DFT results

revPBE gives ScAlN2O8 in C2 (remark: doubtful) an electron effective mass m* of 5.13 m0.